| Formula | Case | Theory | Remark | Binding energy of the Pd 3d5/2 photoemission line (zero at the Fermi level, calibrated using one measured line) [eV] | Pd 3d5/2 relative binding energy (substrate line set to zero) [eV] | Pd 3d5/2 BE shift from the substrate line (initial-state part only) [eV] | Final-state (screening) contribution to the Pd 3d5/2 binding energy shift from the substrate line [eV] |
|---|---|---|---|---|---|---|---|
| bare Pd(111) surface | surface Pd atom (bonded to 9 Pd, and to C of the adsorbate; 0.1 Å above the adsorbate-free surface's top heavy atom) beside the adsorbed product of the step ZnEt2 → ZnEt* + Et*, coverage 0.95 × 10¹⁴ cm⁻² | r2SCAN ΔSCF on r2SCAN+rVV10 geometries | its lab check passed, but had no case like this; the product may have lower forms | 335.99 | 0.90 | 0.35 | 0.55 |